Simulation summary

r²SCAN+rVV10 predicts that barium titanate (110) (P4mm) deposited on Ba2ZrO4 (001) (I4/mmm) has a work per unit area to separate the interface into two free surfaces of 0.714 J m⁻², a shortest interfacial contact distance of 2.53 Å and an interface dipole of 1.13 eV.
r²SCAN+rVV10 gives ruthenium (0001) (P63/mmc) deposited on Ba3P2O8 (0001) (R-3m) (remark: this method failed a lab check: work of separation) a work per unit area to separate the interface into two free surfaces of 0.601 J m⁻².
r²SCAN+rVV10 gives P42/mnm TiO2(100) on I41/amd ZrSiO4(110), fit 2 a work per unit area to separate the interface into two free surfaces of 1.96 J m⁻², a shortest interfacial contact distance of 1.94 Å and an interface dipole of -0.118 eV.
r²SCAN+rVV10 gives P4/nmm CaHCl(001) on Fd-3m Si(100) a work per unit area to separate the interface into two free surfaces of 0.374 J m⁻², a shortest interfacial contact distance of 3.52 Å and an interface dipole of 0.214 eV.
r²SCAN+rVV10 predicts that vanadium (110) (Im-3m) deposited on technetium (10-10) (P63/mmc), lattice match 3 has a work per unit area to separate the interface into two free surfaces of 5.85 J m⁻², a shortest interfacial contact distance of 2.42 Å and a Φ(film) − Φ(substrate) of 0.508 eV.
r²SCAN+rVV10 predicts that Fm-3m VN(100) on I4/mcm CuAl2(101) has a work per unit area to separate the interface into two free surfaces of 1.68 J m⁻², a shortest interfacial contact distance of 1.90 Å and a Φ(film) − Φ(substrate) of -1.04 eV.
r²SCAN+rVV10 predicts that gallium arsenide (110) (F-43m) deposited on RuIn3 (101) (P42/mnm) has a work per unit area to separate the interface into two free surfaces of 1.37 J m⁻², a shortest interfacial contact distance of 2.49 Å and an interface dipole of 0.421 eV.
r²SCAN+rVV10 gives NiAl(110) on Al-ended Ta2AlC(0001) (211 MAX structure) a reversible work per unit area to separate the interface into two free surfaces of 3.25 J m⁻², a W_adh (upper limit 2 × metal surface energy) of 3.25 J m⁻² and an equilibrium interface separation deq of 2.20 Å.